Task: estimate the r2SCAN+U result for SnGeVO6 [P4_2nm].
Answer: one-dimensional r.m.s. amplitude of vibration of tin atoms at 0 K 0.029 Å, one-dimensional r.m.s. amplitude of vibration of germanium atoms at 0 K 0.033 Å, one-dimensional r.m.s. amplitude of vibration of vanadium atoms at 0 K 0.036 Å and one-dimensional r.m.s. amplitude of vibration of oxygen atoms at 0 K 0.051 Å

Q: What does r2SCAN+rVV10 give for LaSrAsSe [R3m]?
A: The one-dimensional r.m.s. amplitude of vibration of strontium atoms at 0 K is 0.043 Å, the one-dimensional r.m.s. amplitude of vibration of lanthanum atoms at 0 K is 0.036 Å, the one-dimensional r.m.s. amplitude of vibration of arsenic atoms at 0 K is 0.042 Å and the one-dimensional r.m.s. amplitude of vibration of selenium atoms at 0 K is 0.044 Å.

Task: estimate the r2SCAN+rVV10 result for ordered Ba0.5Sr0.5Te [R-3m].
Answer: one-dimensional r.m.s. amplitude of vibration of barium atoms at 0 K 0.041 Å, one-dimensional r.m.s. amplitude of vibration of strontium atoms at 0 K 0.046 Å and one-dimensional r.m.s. amplitude of vibration of tellurium atoms at 0 K 0.042 Å

Task: estimate the r2SCAN result for calcium sulphite [P2_1/c].
Answer: one-dimensional r.m.s. amplitude of vibration of calcium atoms at 0 K 0.049 Å, one-dimensional r.m.s. amplitude of vibration of sulfur atoms at 0 K 0.044 Å and one-dimensional r.m.s. amplitude of vibration of oxygen atoms at 0 K 0.062 Å

Task: estimate the r2SCAN+rVV10 result for C3H5N9 [P-1].
Answer: one-dimensional r.m.s. amplitude of vibration of carbon atoms at 0 K 0.062 Å, one-dimensional r.m.s. amplitude of vibration of hydrogen atoms at 0 K 0.135 Å and one-dimensional r.m.s. amplitude of vibration of nitrogen atoms at 0 K 0.071 Å

Task: estimate the r2SCAN result for Pd3Cu [Pm-3m].
Answer: one-dimensional r.m.s. amplitude of vibration of palladium atoms at 0 K 0.036 Å and one-dimensional r.m.s. amplitude of vibration of copper atoms at 0 K 0.044 Å

Q: What does r2SCAN+U give for ZnMnWO6 [P42nm]?
A: The one-dimensional r.m.s. amplitude of vibration of zinc atoms at 0 K is 0.042 Å, the one-dimensional r.m.s. amplitude of vibration of manganese atoms at 0 K is 0.034 Å, the one-dimensional r.m.s. amplitude of vibration of tungsten atoms at 0 K is 0.026 Å and the one-dimensional r.m.s. amplitude of vibration of oxygen atoms at 0 K is 0.053 Å.

Task: estimate the r2SCAN result for K2C2O4·H2O [C2/c].
Answer: one-dimensional r.m.s. amplitude of vibration of potassium atoms at 0 K 0.064 Å, one-dimensional r.m.s. amplitude of vibration of hydrogen atoms at 0 K 0.137 Å, one-dimensional r.m.s. amplitude of vibration of carbon atoms at 0 K 0.061 Å and one-dimensional r.m.s. amplitude of vibration of oxygen atoms at 0 K 0.077 Å

Q: What does r2SCAN give for Gd2SiO4Te [Pbcm]?
A: The one-dimensional r.m.s. amplitude of vibration of gadolinium atoms at 0 K is 0.033 Å, the one-dimensional r.m.s. amplitude of vibration of silicon atoms at 0 K is 0.040 Å, the one-dimensional r.m.s. amplitude of vibration of oxygen atoms at 0 K is 0.055 Å and the one-dimensional r.m.s. amplitude of vibration of tellurium atoms at 0 K is 0.037 Å.

Task: estimate the r2SCAN+U result for FeBiSr2O6 [P2_1/c].
Answer: one-dimensional r.m.s. amplitude of vibration of strontium atoms at 0 K 0.041 Å, one-dimensional r.m.s. amplitude of vibration of bismuth atoms at 0 K 0.026 Å, one-dimensional r.m.s. amplitude of vibration of iron atoms at 0 K 0.038 Å and one-dimensional r.m.s. amplitude of vibration of oxygen atoms at 0 K 0.061 Å

Q: What does r2SCAN+rVV10 give for BaGe2As2 [P4_2mc]?
A: The one-dimensional r.m.s. amplitude of vibration of barium atoms at 0 K is 0.044 Å, the one-dimensional r.m.s. amplitude of vibration of germanium atoms at 0 K is 0.042 Å and the one-dimensional r.m.s. amplitude of vibration of arsenic atoms at 0 K is 0.044 Å.

Q: What does r2SCAN give for Sn2NiFeNb2 [I-42d]?
A: The one-dimensional r.m.s. amplitude of vibration of niobium atoms at 0 K is 0.033 Å, the one-dimensional r.m.s. amplitude of vibration of iron atoms at 0 K is 0.037 Å, the one-dimensional r.m.s. amplitude of vibration of nickel atoms at 0 K is 0.038 Å and the one-dimensional r.m.s. amplitude of vibration of tin atoms at 0 K is 0.032 Å.

Q: What does r2SCAN give for Y7LaO12 [I2_12_12_1]?
A: The one-dimensional r.m.s. amplitude of vibration of lanthanum atoms at 0 K is 0.031 Å, the one-dimensional r.m.s. amplitude of vibration of yttrium atoms at 0 K is 0.034 Å and the one-dimensional r.m.s. amplitude of vibration of oxygen atoms at 0 K is 0.055 Å.

Q: What does r2SCAN give for In2ScS4 [Imma]?
A: The one-dimensional r.m.s. amplitude of vibration of scandium atoms at 0 K is 0.050 Å, the one-dimensional r.m.s. amplitude of vibration of indium atoms at 0 K is 0.043 Å and the one-dimensional r.m.s. amplitude of vibration of sulfur atoms at 0 K is 0.056 Å.

Q: What does r2SCAN give for chalcopyrite magnesium germanium diphosphide?
A: The one-dimensional r.m.s. amplitude of vibration of magnesium atoms at 0 K is 0.060 Å, the one-dimensional r.m.s. amplitude of vibration of germanium atoms at 0 K is 0.041 Å and the one-dimensional r.m.s. amplitude of vibration of phosphorus atoms at 0 K is 0.050 Å.

Task: estimate the r2SCAN result for RuMgLaSrO6 [Pc].
Answer: one-dimensional r.m.s. amplitude of vibration of strontium atoms at 0 K 0.040 Å, one-dimensional r.m.s. amplitude of vibration of lanthanum atoms at 0 K 0.035 Å, one-dimensional r.m.s. amplitude of vibration of magnesium atoms at 0 K 0.047 Å, one-dimensional r.m.s. amplitude of vibration of ruthenium atoms at 0 K 0.029 Å and one-dimensional r.m.s. amplitude of vibration of oxygen atoms at 0 K 0.058 Å